First-principles data

gas-phase DEA reaction TaOBr + e⁻ → TaO⁻ + Br by r2SCAN-D4//ωB97X-D3(BJ) (remark: not checked against measurements; a ground state's spin is unsure) => reaction threshold energy from thermochemistry at 0 K 3.16 eV
the gas-phase ion-pair formation e⁻ + Ti(NCO)4 → Ti(NCO)3⁺ + NCO⁻ + e⁻ by ωB97M-V//ωB97X-D3(BJ) (remark: not checked against measurements) => reaction threshold energy from thermochemistry at 0 K 8.85 eV
gas-phase dissociative electron attachment e⁻ + AlH2(NEtMe) → AlH(NEtMe) + H⁻ by ωB97M-V//ωB97X-D3(BJ) (remark: not checked against measurements) => reaction threshold energy from thermochemistry at 0 K 2.97 eV
gas-phase dissociative ionization e⁻ + Zn(allyl)Cl → ZnCl + allyl⁺ + 2 e⁻ by r2SCAN-D4//ωB97X-D3(BJ) (remark: not checked against measurements) => reaction threshold energy from thermochemistry at 0 K 10.54 eV
gas-phase reaction e + SiClBrI<sub>2</sub> → SiClI<sub>2</sub> + Br⁺ + 2e by ωB97M-V//ωB97X-D3(BJ) (remark: not checked against measurements) => reaction threshold energy from thermochemistry at 0 K 15.38 eV
dissociative electron attachment to gas-phase SiCl(OH)<sub>3</sub> producing SiCl(OH)<sub>2</sub>⁻ and OH by ωB97M-V//ωB97X-D3(BJ) (remark: not checked against measurements) => reaction threshold energy from thermochemistry at 0 K 3.64 eV
gas-phase electron-impact dissociative ionization e + BF<sub>2</sub>(OH<sub>2</sub>) → BF(OH<sub>2</sub>)⁺ + F + 2e by CCSD(T)//ωB97X-D3(BJ) (remark: not checked against measurements) => reaction threshold energy from thermochemistry at 0 K 13.02 eV
the gas-phase dissociative electron attachment e⁻ + InH2(NHtBu) → InH2 + NHtBu⁻ by r2SCAN-D4//ωB97X-D3(BJ) (remark: not checked against measurements) => reaction threshold energy from thermochemistry at 0 K 2.17 eV
dissociation of an isolated ZrHF<sub>2</sub> molecule into ZrF<sub>2</sub> and H⁻ upon capture of a free electron by B2GP-PLYP-D3(BJ)//ωB97X-D3(BJ) (remark: not checked against measurements; a ground state's spin is unsure) => reaction threshold energy from thermochemistry at 0 K 2.66 eV
the gas-phase dissociative ionization e⁻ + Cu(OH)(dmap) → Cu(dmap)⁺ + OH + 2 e⁻, dmap: 1-dimethylamino-2-propoxo by ωB97M-V//ωB97X-D3(BJ) (remark: not checked against measurements) => reaction threshold energy from thermochemistry at 0 K 10.33 eV
the gas-phase dissociative ionization e⁻ + AlMe(NMe2) → AlMe⁺ + NMe2 + 2 e⁻ by ωB97M-V//ωB97X-D3(BJ) (remark: not checked against measurements) => reaction threshold energy from thermochemistry at 0 K 9.95 eV
the gas-phase dissociative electron attachment e⁻ + SiMeI → SiI⁻ + CH3 by PBE0-D3(BJ)//ωB97X-D3(BJ) (remark: not checked against measurements) => reaction threshold energy from thermochemistry at 0 K 1.37 eV
gas-phase dissociative electron attachment e⁻ + AsH2(tBu) → AsH(tBu) + H⁻ by B2GP-PLYP-D3(BJ)//ωB97X-D3(BJ) (remark: not checked against measurements) => reaction threshold energy from thermochemistry at 0 K 2.52 eV
dissociation of an isolated OsBr<sub>3</sub> molecule into OsBr<sub>2</sub> and Br⁻ upon capture of a free electron by r2SCAN-D4//ωB97X-D3(BJ) (remark: not checked against measurements) => reaction threshold energy from thermochemistry at 0 K -0.15 eV
the gas-phase ion-pair formation e⁻ + WHF2 → WHF⁺ + F⁻ + e⁻ by PBE0-D3(BJ)//ωB97X-D3(BJ) (remark: not checked against measurements; a ground state's spin is unsure) => reaction threshold energy from thermochemistry at 0 K 10.88 eV
gas-phase ion-pair dissociation e⁻ + SiF<sub>3</sub>I → SiF<sub>2</sub>I⁺ + F⁻ + e⁻ by B2GP-PLYP-D3(BJ)//ωB97X-D3(BJ) (remark: not checked against measurements) => reaction threshold energy from thermochemistry at 0 K 11.39 eV
gas-phase dissociative ionization e⁻ + CH2=CF → CF⁺ + CH2 + 2 e⁻, parent molecule: 1-fluorovinyl radical by B2GP-PLYP-D3(BJ)//ωB97X-D3(BJ) (remark: not checked against measurements) => reaction threshold energy from thermochemistry at 0 K 14.54 eV
the gas-phase dissociative ionization e⁻ + ReO(OH) → ReO⁺ + OH + 2 e⁻ by B2GP-PLYP-D3(BJ)//ωB97X-D3(BJ) (remark: not checked against measurements; a ground state's spin is unsure) => reaction threshold energy from thermochemistry at 0 K 13.84 eV
the gas-phase dissociative ionization e⁻ + CH2F2 → CH2F⁺ + F + 2 e⁻ by PBE0-D3(BJ)//ωB97X-D3(BJ) => reaction threshold energy from thermochemistry at 0 K 14.13 eV
gas-phase electron-impact dissociative ionization e + WClBr<sub>2</sub> → WClBr⁺ + Br + 2e by ωB97M-V//ωB97X-D3(BJ) (remark: not checked against measurements) => reaction threshold energy from thermochemistry at 0 K 11.72 eV
the gas-phase dissociative ionization e⁻ + GeF(NH2) → Ge(NH2)⁺ + F + 2 e⁻ by CCSD(T)//ωB97X-D3(BJ) (remark: not checked against measurements) => reaction threshold energy from thermochemistry at 0 K 12.37 eV
gas-phase dissociative ionization e⁻ + AsCl2(OEt) → AsCl(OEt)⁺ + Cl + 2 e⁻ by PBE0-D3(BJ)//ωB97X-D3(BJ) (remark: not checked against measurements) => reaction threshold energy from thermochemistry at 0 K 11.05 eV
gas-phase dissociative electron attachment e⁻ + YMeCl2 → YCl2 + CH3⁻ by CCSD(T)//ωB97X-D3(BJ) (remark: not checked against measurements) => reaction threshold energy from thermochemistry at 0 K 2.84 eV
dissociation of an isolated SiHFBrI molecule into SiHFI and Br⁻ upon capture of a free electron by r2SCAN-D4//ωB97X-D3(BJ) (remark: not checked against measurements) => reaction threshold energy from thermochemistry at 0 K 0.59 eV
gas-phase ion-pair dissociation e⁻ + ZrH<sub>4</sub> → ZrH<sub>3</sub>⁺ + H⁻ + e⁻ by B2GP-PLYP-D3(BJ)//ωB97X-D3(BJ) (remark: not checked against measurements) => reaction threshold energy from thermochemistry at 0 K 9.93 eV
the gas-phase dissociative ionization e⁻ + Ta(OEt)5 → Ta(OEt)4 + OEt⁺ (rearranged) + 2 e⁻ by PBE0-D3(BJ)//ωB97X-D3(BJ) (remark: not checked against measurements) => reaction threshold energy from thermochemistry at 0 K 10.68 eV
gas-phase ion-pair formation e⁻ + MgEt(OH) → MgEt⁺ + OH⁻ + e⁻ by B2GP-PLYP-D3(BJ)//ωB97X-D3(BJ) (remark: not checked against measurements) => reaction threshold energy from thermochemistry at 0 K 9.34 eV
gas-phase DEA reaction LuH<sub>3</sub> + e⁻ → LuH<sub>2</sub>⁻ + H by ωB97M-V//ωB97X-D3(BJ) (remark: not checked against measurements) => reaction threshold energy from thermochemistry at 0 K 2.21 eV
gas-phase dissociative electron attachment e⁻ + Nb(NtBu)Br → Nb(NtBu) + Br⁻ by B2GP-PLYP-D3(BJ)//ωB97X-D3(BJ) (remark: not checked against measurements) => reaction threshold energy from thermochemistry at 0 K 1.00 eV
gas-phase dissociative ionization e⁻ + ZrCp2Cl → ZrCp2 + Cl⁺ + 2 e⁻ by B2GP-PLYP-D3(BJ)//ωB97X-D3(BJ) (remark: not checked against measurements) => reaction threshold energy from thermochemistry at 0 K 18.21 eV
gas-phase ion-pair dissociation e⁻ + CH<sub>2</sub>Br<sub>2</sub> → CHBr<sub>2</sub>⁺ + H⁻ + e⁻ by r2SCAN-D4//ωB97X-D3(BJ) (remark: not checked against measurements) => reaction threshold energy from thermochemistry at 0 K 11.33 eV
the gas-phase dissociative electron attachment e⁻ + Mg(NH2)(OiPr) → Mg(NH2) + OiPr⁻ by PBE0-D3(BJ)//ωB97X-D3(BJ) (remark: not checked against measurements) => reaction threshold energy from thermochemistry at 0 K 2.26 eV